Calculated properties

RPBE ΔSCF on r2SCAN+rVV10 geometries run on bare Ru(0001) surface, Cl atom (bonded to 3 Ru of the surface) of the adsorbed product of the step BCl3 → BCl2* + Cl*, at a coverage of 0.99/nm² (remark: its lab check passed, but had no case like this; the product may have lower forms) finished: core-level Cl 2p3/2 binding energy (from the Fermi level, calibrated to one measured line) = 199.06 eV
PBEsol ΔSCF on r2SCAN+rVV10 geometries run on bare alpha-Al2O3 (0001), Cl atom (bonded to Ta; Cl-Ta 2.44 Å) of intact adsorbed TaCl5, at a coverage of 0.73/nm² (remark: its lab check passed, but had no case like this) finished: core-level Cl 2p3/2 binding energy (from the vacuum level of the adsorbate-free surface, calibrated to one measured line) = 202.94 eV
PBEsol ΔSCF on r2SCAN+rVV10 geometries run on α-cristobalite SiO2(101) surface with 4.9 single silanol groups per nm², Cl atom (in C3H7Cl2Si; bonded to Si; accepting an H bond from O; one of 2 alike) of the adsorbed product of the step O-H* + Si(nPr)Cl3 → O-Si(nPr)Cl2* + HCl, at a coverage of 0.61/nm² (remark: its lab check passed, but had no case like this; the product may have lower forms) finished: core-level Cl 2p3/2 binding energy (from the vacuum level of the adsorbate-free surface, calibrated to one measured line) = 205.73 eV
RPBE ΔSCF on r2SCAN+rVV10 geometries run on bare Mo(110) surface, Cl atom (bonded to 3 Mo of the surface) of the adsorbed product of the step TiCl4 → TiCl3* + Cl*, at a coverage of 0.89/nm² (remark: its lab check passed, but had no case like this; the product may have lower forms) finished: core-level Cl 2p3/2 binding energy (from the Fermi level, calibrated to one measured line) = 199.41 eV